Simulation summary

compound & functional & remark & result \\
\hline
W(110) surface reaction step N(CH$_3$)$_2$(s) + N$_2$H$_4$(s) → HN(CH$_3$)$_2$(s) + NH$_2$NH(s), with (s) denoting an adsorbed surface species & harmonic transition-state theory on optB88-vdW//rev-vdW-DF2 & the same calculation in rev-vdW-DF2 missed its lab check on barriers & log10 of the forward rate constant in s⁻¹ (200 °C, per site at unit coverages) 8.3; log10 of the forward rate constant in s⁻¹ (300 °C, per site at unit coverages) 9.0; log10 of the forward rate constant in s⁻¹ (400 °C, per site at unit coverages) 9.5; log10 of the backward rate constant in s⁻¹ (300 °C, per site at unit coverages) 4.1 \\
the reaction MoH(Cp)* → MoH* + (Cp)* on Mo(321) & harmonic transition-state theory on RPBE//rev-vdW-DF2 & only an estimate, as no saddle converged & log10 of the forward rate constant in s⁻¹ (200 °C) -0.7; log10 of the forward rate constant in s⁻¹ (300 °C) 1.7; log10 of the forward rate constant in s⁻¹ (400 °C) 3.4; log10 of the backward rate constant in s⁻¹ (300 °C, per site at unit coverages) -4.2 \\